Simulation summary

formula & space group & system & method & remark & work function [eV] \\
\hline
(11-20)-oriented rhombohedral LaFe2Si surface & R3m & thickness t = 7.8 Å & HSE12s & doubtful & 3.7 \\
(101)-oriented tetragonal Sr3Co2O4Cl2 surface & I4/mmm & thickness t = 7.6 Å & r2SCAN+rVV10 & doubtful & 3.8 \\
ScPtNiSn & F-43m & (110) surface, 6.8 Å film & SOGGA & - & 4.0 \\
NiSi2 & - & (311) film, about 15 Å thick, with Sn for the outermost Si & PBEsol & - & 4.4 \\
(101)-oriented tetragonal Sc4Rh5In surface & P4/mmm & thickness t = 12.6 Å & HSE06 & - & 3.3 \\
(010)-oriented orthorhombic TiTa2Mo surface & Immm & thickness t = 4.6 Å & HISS+SOC & - & 4.8 \\
(10-10)-oriented rhombohedral PdNiCu2 surface & R-3m & thickness t = 6.0 Å & r2SCAN & doubtful & 4.7 \\
LaIrNi2 & R3m & (11-20) surface, 6.3 Å film & HISS+SOC & - & 3.4 \\